Computed values

At the r²SCAN+rVV10 level, Li3PSe4 (P-43m) shows a distance to the next valence band of 0.02 eV.

According to r2SCAN, Au1 Rh5 Y6 (Cmmm, no. 65) has a wavelength (dip in reflectance) of 460 nm and a reflectance (dip in reflectance) of 35 %.